* Ti<sub>3</sub>Cu<sub>2</sub>Al<sub>4</sub> (C2/m, no. 12), (0 1 0) surface plane, slab thickness = 8.5 Å: r2SCAN average nearest-neighbor distance 2.529 Å, distance between the top and bottom atomic planes of the slab 6.723 Å, shortest nearest-neighbor distance 2.372 Å